Calculations on the Ni_Co defect in Y₅Co₂Pt in Fmmm (1 of 8 replaced) with PBEsol yield a substitutional energy of -0.31 eV. Calculations on the (010) surface of Bi2Te2Se in P21/m (8.7 Å film) with r2SCAN yield an IP of 5.54 eV.